Calculated properties

compound & symmetry & case & method & refractive index n of the film at 204 nm & 204 nm k value of the film \\
\hline
TaV3O6 & R3 & gap: HSE06, wavelength: 204, period: 106, width: 32, height: 158 & r2SCAN+U with the gap of HSE06, with independent particles & 2.55 & 0.57 \\